First-principles data

r²SCAN gives a (101)-oriented surface of AlMg<sub>4</sub>Ca<sub>5</sub> [P4/mmm, #123] (7.6 Å thick film) a mean distance to the nearest neighbour of 3.297 Å, a distance between the film's outermost nuclei of 7.331 Å and a shortest distance between two atoms of 3.064 Å.